First-principles data

Task: estimate the SOGGA11 result for CrCu₄Te₃Se (Cm, No. 8).
Answer: net spin moment 0.22 μB/atom

Q: What does HSE give for PdUSb₂ (P4/nmm, No. 129) ((001)-plane biaxial strain: +3%)?
A: The net spin moment is 0.00 μB/atom.